Calculated properties

At the r2SCAN+rVV10 level, the band of the bend of CH bonded to two C, Mo and Pt (mixed with the rock of CH3 bonded to C; bend of CH bonded to two C and three Mo; one mode per cell) at the reacting site after the step Pt(MeCp)Me3 → Pt(MeCp)Me2* + Me* on clean Mo(110) surface (cell covering 1.1 square nanometres) (remark: other bonds also changed, which the equation doesn't show; the product may have lower forms) shows a relative weight of the specified vibration in the band of 39 %.
According to r2SCAN+rVV10, the band of the twist of SiH2 bonded to two O (mixed with the bend of OH bonded to two Zn; one mode per cell) at the reacting site after the step O-H* + O-SiH2(NEt2)* → (O)2SiH2* + HNEt2 (earlier: SiH2(NEt2)2 binds at O-H and loses NEt2 as HNEt2) on a-InGaZnO4 terminated by OH at an areal density of 6.9 nm⁻² (cell covering 1.2 square nanometres) (remark: one small patch, and a learned potential made the glass; the product may have lower forms) has a relative weight of the specified vibration in the band of 53 %.
According to r2SCAN+rVV10, the band of the rock of CH3 bonded to Si (mixed with the antisymmetric Si-C stretch of CH3 bonded to Si; the 3rd highest in wavenumber of 4 such; one mode per cell) at the reacting site after the step SiMe3Cl → SiMe3* + Cl* on pristine α-Al2O3(0001) (cell covering 1.4 square nanometres) (remark: other bonds also changed, which the equation doesn't show; the product may have lower forms) has a relative weight of the specified vibration in the band of 53 %.
According to r2SCAN+rVV10, the band of the wag of NH2 bonded to Hf (one mode per cell) at the reacting site after the step O-HfI3* + NH3 → O-HfI2(NH2)* + HI (earlier: HfI4 binds at O-H and loses I as HI) on α-cristobalite SiO2(101) with a single-silanol density of 4.9 nm⁻² (cell covering 1.6 square nanometres) (remark: the product may have lower forms; less sure, as it couples to atoms that were held) has a relative weight of the specified vibration in the band of 76 %.